Simulation summary

orthorhombic ordered Sn₀.₅Si₀.₅O₂ (Cmcm, orthorhombic) by r2SCAN+rVV10 → atomic volume 11.6 A^3/atom